First-principles data

NiIn2Se4 [P-3m1]
functional: r2SCAN+rVV10
calculated density: 5.63 g/cm³

Ba2H2O [Pnma]
functional: r2SCAN+rVV10
volume: 21 Å³ per atom